Calculated properties

Within r2SCAN+rVV10, amorphous SiC:H (10 at.% Si, 52 at.% C and 38 at.% H, ρ = 2.538 g/cm³) (remark: a learned potential made the glass) is found to have a Young's modulus of elasticity of 272 GPa, a bond length averaged over all bonds of 1.650 Å and a P of 21 GPa.
amorphous C42B40Si10N8 at 2.921 g/cm³ was studied in r2SCAN+rVV10 (remark: a learned potential made the glass), where its Young's modulus of elasticity equals 384 GPa, its bond length averaged over all bonds equals 1.660 Å, its ΔEf equals 0.170 eV/atom and its P equals 11 GPa.
amorphous SiC1.333N (ρ = 3.053 g/cm³) was studied in r2SCAN+rVV10 (remark: a learned potential made the glass), where its Young's modulus of elasticity equals 320 GPa, its average coordination number equals 3.45, its bond length averaged over all bonds equals 1.686 Å, its ΔEf equals -0.287 eV/atom and its P equals 4.2 GPa.
Within r2SCAN+rVV10, amorphous InGeAsSe (atomic ratio In:Ge:As:Se = 9:44:16:31) (remark: a learned potential made the glass) is found to have a Young's modulus of elasticity of 42.3 GPa, an average coordination number of 3.35 and a ΔEf of -0.0945 eV/atom.
Within r2SCAN+rVV10, amorphous C38H31Si31 at 2.325 g/cm³ (remark: a learned potential made the glass) is found to have a Young's modulus of elasticity of 189 GPa, a bond length averaged over all bonds of 1.894 Å, a ΔEf of -0.00160 eV/atom and a P of -2.7 GPa.
Within r2SCAN+rVV10, amorphous SiCNO (atomic ratio Si:C:N:O = 34:28:29:9, ρ = 2.773 g/cm³) (remark: a learned potential made the glass) is found to have a Young's modulus of elasticity of 215 GPa, an average coordination number of 3.28, a bond length averaged over all bonds of 1.713 Å, a ΔEf of -0.684 eV/atom and a P of -1.5 GPa.
Within r2SCAN+rVV10, amorphous C65H35 at 1.646 g/cm³ (remark: a learned potential made the glass) is found to have a Young's modulus of elasticity of 83.4 GPa, an average coordination number of 3.20, a bond length averaged over all bonds of 1.435 Å, a ΔEf of 0.170 eV/atom and a P of 1.5 GPa.
Within r2SCAN+rVV10, amorphous SiN:H (38 at.% Si, 36 at.% N and 26 at.% H, ρ = 2.553 g/cm³) (remark: a learned potential made the glass) is found to have a Young's modulus of elasticity of 154 GPa, a bond length averaged over all bonds of 1.784 Å, a ΔEf of -0.652 eV/atom and a P of 2.7 GPa.